Computed values

Be4SiC3N8 [C2] by r2SCAN meta-GGA (remark: doubtful: the cell and its end members may not have kept one structure) -> energy of mixing from BeCN2 and BeSiN2 in the I-42d structure 224.3 meV/atom
Be4Si3CN8 [C2] by HSE06 hybrid DFT (remark: doubtful: it includes the strain energy of another functional's geometry) -> energy of mixing from BeCN2 and BeSiN2 in the I-42d structure 116.6 meV/atom